DFT results

| Crystal | Space group | Case | Theory | Theoretical electronic band gap [eV] |
|---|---|---|---|---|
| FeNi2 | P-62m | (10-10) surface, 11.7 Å film | hybrid DFT (HSE06) | 0.00 |